First-principles data

Calculations on TiMoRu3Co3 (#99) with rSCAN yield an average DOS within approximately ±0.2 eV of the Fermi level of 1.095 states/eV per atom.
Calculations on RuNi3Si4 (#6) with r²SCAN yield an average DOS within approximately ±0.2 eV of the Fermi level of 0.203 states/eV per atom.
Calculations on PbV2SnO6 (#225) with r2SCAN+rVV10 yield an average DOS within approximately ±0.2 eV of the Fermi level of 0.309 states/eV per atom, a DOS spin polarization near E_F of 99.62 % and a maximum local spin moment of 1.063 μ_B.
Calculations on Ta2NbWRu4 (#99) with BLYP yield an average DOS within approximately ±0.2 eV of the Fermi level of 0.942 states/eV per atom.
With vdW-DF-cx, we obtain for PbSi3C2Ge2 (#6) an average DOS within approximately ±0.2 eV of the Fermi level of 0.296 states/eV per atom.
Calculations on ordered W0.25Mo0.75 (#12) (-1.5% biaxial strain in the (010) plane) with r²SCAN yield an average DOS within approximately ±0.2 eV of the Fermi level of 0.525 states/eV per atom, a total energy per atom referenced to zero strain of 11.50 meV/atom and an average in-plane normal stress (+ tensile, − compressive) of -7.676 GPa.
With WC, we obtain for Ti2TaMo3 (#65) (+2% biaxial strain in the (001) plane) an average DOS within approximately ±0.2 eV of the Fermi level of 1.015 states/eV per atom.
Calculations on CuGaCd (#47) with PBE yield an average DOS within approximately ±0.2 eV of the Fermi level of 0.313 states/eV per atom and an average band velocity magnitude at E_F of 10.45 10⁵ m/s.
Calculations on CrHI (#194) (on the lattice of VHI) with PBEsol yield an average DOS within approximately ±0.2 eV of the Fermi level of 0.244 states/eV per atom, a DOS spin polarization near E_F of 100 % and a maximum local spin moment of 3.780 μ_B.
Calculations on TiNbN2 (P4/mmm) (+0.75% biaxial strain in the (001) plane) with PBE yield an average DOS within approximately ±0.2 eV of the Fermi level of 0.480 states/eV per atom, an average band velocity magnitude at E_F of 7.646 10⁵ m/s, a total energy per atom referenced to zero strain of 1.909 meV/atom and an average in-plane normal stress (+ tensile, − compressive) of 4.921 GPa.
Calculations on B2 CoFe (#221) (at 12 GPa) with LDA yield an average DOS within approximately ±0.2 eV of the Fermi level of 0.933 states/eV per atom, a DOS spin polarization near E_F of -63.14 % and a maximum local spin moment of 2.488 μ_B. In experiments on CoFe (ordered CsCl type, Pm-3m) at ambient pressure, the ordered moment is 3.05 μB (for Fe, approximate).
Calculations on NaTl-type LiCd (Fd-3m) with LDA yield an average DOS within approximately ±0.2 eV of the Fermi level of 0.309 states/eV per atom and an average band velocity magnitude at E_F of 10.70 10⁵ m/s.